* F/Si(100)-(2×1) (1 ML, one F per dimer atom), N atom (in H8NSi3; bonded to 3 Si) of reacted trisilylamine (split into FH8NSi3 (with F from the slab, with no bond to the surface) and H (on Si)), adsorbed at a surface density of 0.85 × 10¹⁴ per cm²: r²SCAN+rVV10 (remark: other products may be lower) shortest bond length N-Si 1.71 Å, longest bond length N-Si 1.75 Å, height above the adsorbate-free surface's top heavy atom 2.0 Å